According to WC, the beryllium zinc sulfide BeZn$_{3}$S$_{4}$ [I-42m, #121] (remark: doubtful: it includes the strain energy of another functional's geometry) has a relative total energy (P-43m phase taken as zero) of -5.82 meV atom⁻¹.